{"compound": "CdSnHg2S4", "space_group": "Pmmm", "method": "PET-MAD-S 1.6 (machine-learned potential)", "remark": "without LO-TO splitting", "highest phonon wavenumber at q = 0 (without LO–TO splitting) [cm^-1]": 239}
{"compound": "delta′-NbN", "space_group": "P63/mmc", "method": "r2SCAN", "remark": "without LO-TO splitting", "highest phonon wavenumber at q = 0 (without LO–TO splitting) [cm^-1]": 664}
{"compound": "ordered Y3Sc0.5Ga0.5N4", "space_group": "P2/m", "method": "PET-OMAD-S (machine-learned potential)", "remark": "without LO-TO splitting", "highest phonon wavenumber at q = 0 (without LO–TO splitting) [cm^-1]": 592}
{"compound": "BaAl2HfO6", "space_group": "P4/mmm", "system": "at 10 GPa", "method": "PBEsol", "remark": "without LO-TO splitting", "highest phonon wavenumber at q = 0 (without LO–TO splitting) [cm^-1]": 906}